DFT results

| Compound | System | Functional | Remark | Adsorption energy (negative if bound) [eV] |
|---|---|---|---|---|
| acetic acid adsorbed on α-cristobalite SiO2(101) with 4.9 single silanols per nm² | molecularly adsorbed at 0.61 per nm² | RPA@PBEsol//r2SCAN+rVV10 | the same calculation in CCSD(T)-corrected RPA+rSE missed its lab check | -0.72 |